Simulation summary

MS1 predicts that RuIrO4 in Pmn21 (under biaxial strain of +2.4% in the (001) plane) (remark: doubtful: the average over energy may be far from the value at the Fermi level itself, and can even change the other way) has an average DOS within approximately ±0.4 eV of the Fermi level of 0.438 states/eV per atom.
r²SCAN+SOC predicts that Ru2In3Pb in Pmma has an average DOS within approximately ±0.4 eV of the Fermi level of 0.547 states/eV per atom and an energy relative to the ordered Fmmm structure of 4.113 meV atom⁻¹.